DFT results

1. TiNiGe (P4/nmm), neutral Ni vacancy, 24-atom cell: HISS average DOS within approximately ±0.4 eV of the Fermi level 0.281 states/eV per atom